Calculated properties

## lanthanum oxytelluride [I4/mmm], r2SCAN-optimized structure
G0W0@r2SCAN results
theoretical band gap: 3.3 eV

## alunite (KAl3S2O14H6)
BLYP, Reuss's bound, as under hydrostatic pressure results
bulk modulus: 38 GPa

## chalcopyrite cadmium germanium arsenide
DFT-PBE results
energy of formation: -0.1 eV/atom
experiment: formation enthalpy = -64.8 kJ/mol

## Li2ZrF6 [P-31m]
DFT-r2SCAN results
highest phonon at Γ with LO-TO splitting: 634 cm⁻¹